Calculated properties

[r2SCAN+rVV10 shifted to the HSE06 gap] triclinic KLiNp₂Br₈ [P1̄, #2]: refractive index at long wavelengths = 1.81, electronic permittivity = 3.28, refractive index at 589 nm = 1.86, birefringence at long wavelengths = 0.108, birefringence at 589 nm = 0.137, Abbe number = 23
[r2SCAN+U shifted to the HSE06 gap] monoclinic Tl₃Ni₂PaO₆ [C2/m, #12]: refractive index at long wavelengths = 2.87, electronic permittivity = 8.22, refractive index at 589 nm = 3.66, birefringence at long wavelengths = 0.332, birefringence at 589 nm = 1.025, onset of direct absorption at 1 per μm = 1.77 eV
[r2SCAN+rVV10 shifted to the HSE06 gap] monoclinic C₁₃H₉BrN₄ [Cc, #9]: refractive index at long wavelengths = 1.87, electronic permittivity = 3.50, refractive index at 589 nm = 1.95, birefringence at long wavelengths = 0.629, birefringence at 589 nm = 0.752, Abbe number = 14
[r2SCAN+U shifted to the HSE06 gap] rhombohedral CoW₃(PO₄)₆ [R3, #146]: refractive index at long wavelengths = 1.97, electronic permittivity = 3.89, refractive index at 589 nm = 1.90, birefringence at long wavelengths = 0.010, birefringence at 589 nm = 0.070, onset of direct absorption at 1 per μm = 1.32 eV
[r2SCAN+rVV10 shifted to the HSE06 gap] Ta3TeBr7 [Cm]: refractive index at long wavelengths = 2.61, electronic permittivity = 6.81, refractive index at 589 nm = 2.48, birefringence at long wavelengths = 0.335, birefringence at 589 nm = 0.048, onset of direct absorption at 1 per μm = 1.48 eV
[r2SCAN shifted to the HSE06 gap] orthorhombic Sm₂SiO₄Te [Pbcm, #57]: refractive index at long wavelengths = 2.36, electronic permittivity = 5.56, refractive index at 589 nm = 2.50, birefringence at long wavelengths = 0.052, birefringence at 589 nm = 0.091, Abbe number = 12
[r2SCAN shifted to the HSE06 gap] monoclinic BaY₂F₈ [C2/m, #12]: refractive index at long wavelengths = 1.54, electronic permittivity = 2.38, refractive index at 589 nm = 1.55, birefringence at long wavelengths = 0.018, birefringence at 589 nm = 0.019, Abbe number = 100; vs expt.: refractive index 1.51 (monoclinic, at 1000 nm, average over directions)
[r2SCAN+rVV10 shifted to the HSE06 gap] monoclinic C₁₀H₂₀N₂O₈ [Pc, #7]: refractive index at long wavelengths = 1.59, electronic permittivity = 2.52, refractive index at 589 nm = 1.60, birefringence at long wavelengths = 0.072, birefringence at 589 nm = 0.076, Abbe number = 68
[r2SCAN shifted to the HSE06 gap] trigonal BaZnO₂ [P3₁21, #152]: refractive index at long wavelengths = 1.90, electronic permittivity = 3.63, refractive index at 589 nm = 1.95, birefringence at long wavelengths = 0.003, birefringence at 589 nm = 0.003, Abbe number = 29
[r2SCAN+rVV10 shifted to the HSE06 gap] C20H11ClN2O2 [P-1]: refractive index at long wavelengths = 1.90, electronic permittivity = 3.62, refractive index at 589 nm = 1.99, birefringence at long wavelengths = 0.448, birefringence at 589 nm = 0.551, Abbe number = 13
[r2SCAN shifted to the HSE06 gap] monoclinic Na₃InV₂O₈ [C2/m, #12]: refractive index at long wavelengths = 1.87, electronic permittivity = 3.49, refractive index at 589 nm = 1.91, birefringence at long wavelengths = 0.053, birefringence at 589 nm = 0.056, Abbe number = 29
[r2SCAN+U+rVV10 shifted to the HSE06 gap] orthorhombic Cs₂RbTiBr₆ [Pmmn, #59]: refractive index at long wavelengths = 1.74, electronic permittivity = 3.03, refractive index at 589 nm = 1.78, birefringence at long wavelengths = 0.021, birefringence at 589 nm = 0.026, onset of direct absorption at 1 per μm = 2.86 eV
[r2SCAN+rVV10 shifted to the HSE06 gap] C14H20Cl4N2O4U [P-1]: refractive index at long wavelengths = 1.69, electronic permittivity = 2.87, refractive index at 589 nm = 1.72, birefringence at long wavelengths = 0.149, birefringence at 589 nm = 0.165, Abbe number = 36
[r2SCAN shifted to the HSE06 gap] La3CuO2Se3 [Pnma]: refractive index at long wavelengths = 2.67, electronic permittivity = 7.15, refractive index at 589 nm = 3.18, birefringence at long wavelengths = 0.040, birefringence at 589 nm = 0.293, onset of direct absorption at 1 per μm = 1.92 eV
[r2SCAN+rVV10 shifted to the HSE06 gap] monoclinic C₇H₇ClN₄ [P2₁/c, #14]: refractive index at long wavelengths = 1.70, electronic permittivity = 2.87, refractive index at 589 nm = 1.72, birefringence at long wavelengths = 0.224, birefringence at 589 nm = 0.239, Abbe number = 38
[r2SCAN shifted to the HSE06 gap] orthorhombic Ca₃TaAs₃O [Pnma, #62]: refractive index at long wavelengths = 2.78, electronic permittivity = 7.73, refractive index at 589 nm = 3.48, birefringence at long wavelengths = 0.402, birefringence at 589 nm = 0.900, onset of direct absorption at 1 per μm = 2.03 eV